{"compound": "rock salt Al0.83Sc0.17N with Lu on 8.33% of the cation sites", "system": "stress-free, one quasi-random Al36Sc8Lu4N48 cell", "method": "r²SCAN", "remark": "not checked against measurements", "unit-cell edge length a [Å]": 4.205}
{"compound": "Gd-doped layered hexagonal AlN (16.7% of cation sites, layers held flat)", "system": "0% biaxial strain relative to the wurtzite phase's (0001) plane, one Al40Gd8N48 SQS cell", "method": "r²SCAN+rVV10", "remark": "not checked against measurements", "unit-cell edge length a [Å]": 3.227, "cell length c [Å]": 4.766}
{"compound": "polar orthorhombic (Pca21) HfO2 with Sc on 6.25% of the cation sites and compensating vacancies on 1.56% of the O sites", "system": "(111) film at -3% biaxial strain, one quasi-random Hf30Sc2O63 cell", "method": "r²SCAN", "remark": "not checked against measurements", "unit-cell edge length a [Å]": 5.167, "b-axis length [Å]": 4.975, "cell length c [Å]": 5.034}
{"compound": "layered hexagonal GaN alloyed with Mg and Si (12.5% and 12.5% of the cation sublattice, respectively), flat layers imposed", "system": "cell and ions relaxed to zero stress, single Ga36Mg6Si6N48 SQS cell", "method": "LDA", "remark": "not checked against measurements", "unit-cell edge length a [Å]": 3.293, "cell length c [Å]": 4.510}
{"compound": "wurtzite Al0.741Mg0.130Hf0.130N, 180° domain wall, (10-10) wall plane", "system": "inversion domain boundary of zigzag IDB* type, one randomly generated alloy arrangement with 216 sites", "method": "r²SCAN+rVV10", "single-domain lattice parameter a [Å]": 3.210, "monodomain lattice parameter c [Å]": 5.002}
{"compound": "Be-doped rock-salt MgO (2 Be replacing Mg in 16 formula units)", "system": "one quasi-random cell, (111) film clamped to the lattice of TiN, space group P1, pseudocubic axes a ≤ b ≤ c", "method": "LDA", "remark": "not checked against measurements", "unit-cell edge length a [Å]": 4.154, "cell length b [Å]": 4.155, "unit-cell dimension c [Å]": 4.167, "V/Z [Å³]": 17.98, "maximum deviation from 90° of the angles between lattice vectors [°]": 1.0}
{"compound": "La-doped layered hexagonal GaN (16.7% of cation sites, layers held flat)", "system": "-2% biaxial strain relative to the wurtzite phase's (0001) plane, one Ga40La8N48 SQS cell", "method": "r²SCAN+rVV10", "remark": "not checked against measurements", "unit-cell edge length a [Å]": 3.247, "cell length c [Å]": 5.893}
{"compound": "In-doped layered hexagonal GaN (41.7% of cation sites, layers held flat)", "system": "cell and ions relaxed to zero stress, single Ga28In20N48 SQS cell", "method": "r²SCAN+rVV10", "remark": "not checked against measurements", "unit-cell edge length a [Å]": 3.477, "cell length c [Å]": 4.835}
{"compound": "Ga-substituted Al0.83Sc0.17N in the zinc blende structure, with a Ga cation site fraction of 16.7%", "system": "cell and ions relaxed to zero stress, single Al32Sc8Ga8N48 SQS cell", "method": "GGA-PBEsol", "unit-cell edge length a [Å]": 4.475}
{"compound": "layered hexagonal AlN alloyed with Mg and Ta (25% and 12.5% of the cation sublattice, respectively), flat layers imposed", "system": "0% biaxial strain relative to the wurtzite phase's (0001) plane, one Al30Mg12Ta6N48 SQS cell", "method": "r²SCAN+rVV10", "remark": "not checked against measurements", "unit-cell edge length a [Å]": 3.218, "cell length c [Å]": 4.464}
{"compound": "polar orthorhombic (Pca21) ZrO2 with Ca on 3.12% of the cation sites and compensating vacancies on 1.56% of the O sites", "system": "(001) epitaxial film, -3% biaxial strain, alloy modeled by one Zr31CaO63 SQS", "method": "GGA-PBEsol", "remark": "not checked against measurements", "unit-cell edge length a [Å]": 5.101, "b-axis length [Å]": 4.903, "cell length c [Å]": 5.201}
{"compound": "zinc blende AlN with compensating vacancies on 2.08% of the cation sites and compensating vacancies on 2.08% of the N sites", "system": "stress-free, Al47N47 cell", "method": "r²SCAN", "unit-cell edge length a [Å]": 4.382}
{"compound": "wurtzite GaN with 6.25% Mg on the cation sublattice compensated by V_N on 2.08% of N sites", "system": "cell and ions relaxed to zero stress, single Ga45Mg3N47 SQS cell", "method": "r²SCAN", "remark": "not checked against measurements", "unit-cell edge length a [Å]": 3.203, "cell length c [Å]": 5.198}
{"compound": "Pca2₁ ZrO2 with 6.25% Ga on cation sites and 3.12% F on anion sites", "system": "cell and ions relaxed to zero stress, single Zr30Ga2O62F2 SQS cell", "method": "LDA", "remark": "not checked against measurements", "unit-cell edge length a [Å]": 5.218, "b-axis length [Å]": 5.007, "cell length c [Å]": 5.024}
{"compound": "anatase TiO2 with 3 Ge for Ti in 8 formula units", "system": "one quasi-random cell, stress-free, space group P2, the ideal anatase cell's axes a ≤ b", "method": "GGA-PBEsol", "remark": "not checked against measurements", "unit-cell edge length a [Å]": 3.741, "cell length b [Å]": 3.741, "unit-cell dimension c [Å]": 9.488, "V/Z [Å³]": 33.20, "maximum deviation from 90° of the angles between lattice vectors [°]": 0.2}
{"compound": "TiO2 in the rutile structure", "system": "C2/m phase, (111) film at 50% of the coherency strain on IrO2, ideal rutile frame with a ≤ b", "method": "LDA", "remark": "not checked against measurements; its symmetry isn't settled", "unit-cell edge length a [Å]": 4.530, "cell length b [Å]": 4.530, "unit-cell dimension c [Å]": 2.938, "V/Z [Å³]": 30.14, "maximum deviation from 90° of the angles between lattice vectors [°]": 0.9}
{"compound": "polar Pca2₁ HfO2 with cation-site fractions of 12.5% La and 12.5% Nb", "system": "cell and ions relaxed to zero stress, single Hf24La4Nb4O64 SQS cell", "method": "LDA", "remark": "not checked against measurements", "unit-cell edge length a [Å]": 5.222, "b-axis length [Å]": 5.049, "cell length c [Å]": 5.066}
{"compound": "polar orthorhombic (Pca21) HfO2 with Mg on 3.12% of the cation sites and compensating vacancies on 1.56% of the O sites", "system": "(111) epitaxial film, +1% biaxial strain, alloy modeled by one Hf31MgO63 SQS", "method": "GGA-PBEsol", "remark": "not checked against measurements", "unit-cell edge length a [Å]": 5.247, "b-axis length [Å]": 5.041, "cell length c [Å]": 5.066}
{"compound": "polar Pca2₁ ZrO2 with cation-site fractions of 6.25% Sr and 6.25% Mo", "system": "cell and ions relaxed to zero stress, single Zr28Sr2Mo2O64 SQS cell", "method": "LDA", "remark": "not checked against measurements", "unit-cell edge length a [Å]": 5.223, "b-axis length [Å]": 5.044, "cell length c [Å]": 5.062}
{"compound": "Al", "space_group": "Fm-3m", "system": "P = 4 GPa, hydrostatic and constant", "expt.": "Al (Fm-3m) at ambient pressure: a = 4.05 Å (pure aluminum)", "method": "GGA-PBEsol", "lattice parameter along the a axis [Å]": 3.958}
{"compound": "Os2SrP2", "space_group": "I4/mmm", "method": "r²SCAN", "lattice parameter along the a axis [Å]": 4.055, "cell length c [Å]": 11.365}
{"compound": "polar orthorhombic (Pca21) Hf0.5Zr0.5O2 with uncompensated vacancies on 1.56% of the O sites", "system": "(111) film at 0% biaxial strain, one quasi-random Hf16Zr16O63 cell", "method": "r²SCAN+rVV10", "remark": "not checked against measurements", "unit-cell edge length a [Å]": 5.249, "b-axis length [Å]": 5.042, "cell length c [Å]": 5.055}
{"compound": "polar orthorhombic (Pca21) ZrO2 with Yb on 12.5% of the cation sites and compensating vacancies on 3.12% of the O sites", "system": "cell and ions relaxed to zero stress, single Zr28Yb4O62 SQS cell", "method": "r²SCAN+rVV10", "remark": "not checked against measurements", "unit-cell edge length a [Å]": 5.255, "b-axis length [Å]": 5.102, "cell length c [Å]": 5.126}
{"compound": "wurtzite ZnO with Li on 25% of the cation sites and Sc on 25% of the cation sites", "system": "stress-free, one quasi-random Zn24Li12Sc12O48 cell", "method": "HSE", "remark": "not checked against measurements", "unit-cell edge length a [Å]": 3.388, "cell length c [Å]": 4.771}